First-principles data

alpha-quartz SiO2 in P3221, S on O's site next to S on O's site, charge +1, spin 1/2, about C2 symmetry, nucleus: O with 2 Si at 1.61 to 1.62 Å, 3.38 Å from the atom with the most spin, mean of 2 alike
functional: DD-PBE0 on HSE06 geometries
isotropic ¹⁷O hyperfine coupling a: -2.59 MHz
axial ¹⁷O hyperfine coupling b (A∥ = a + 2b): -0.66 MHz
quadrupole coupling eQVzz/h of ¹⁷O: -5.46 MHz
net spin on the atom (in its Voronoi cell): 0.006 electrons

a C dangling bond (backed by three Si, a C adatom over a second-layer C) near the interface of nitrided SiO2 on the polar faces of 4H-SiC, 0.5 Å into the amorphous SiO2 from interface 1, the Si face, (0001), of 4H-SiC against nitrided SiO2, total charge 0, reaction: C-H → bare C + H in a nearby bond
functional: HSE06
remark: one path at one site in one model; the climb out of an intermediate well exceeds this barrier; more than one step, with one saddle converged; a lower spin state wasn't relaxed; this method missed its lab check
reverse barrier: 0.56 eV

ordered Mg0.75Cd0.25Te in P-43m, #215, Sc atom occupying a Mg lattice site, atomically ordered alloy
functional: DD-RSH-CAM
remark: this method missed its lab check on levels
emission width at 300 K (hole capture at charge 0): 0.31 eV

adsorbate-free Cu(111), Al atom (in C2H6Al; bonded to 2 C, and to 3 Cu of the surface) of the adsorbed product of the step AlMe3 → AlMe2* + Me*, adsorbate coverage of 1.14 per nm²
functional: r2SCAN on r2SCAN+rVV10 geometries
remark: the product may have lower forms
Bader charge of Al (ground state): 2.03 e
Bader charge of Al (with the core hole, counting its charge): 1.29 e
adsorbate's gain of Bader electrons with the core hole (which overstates the charge transfer): 1.45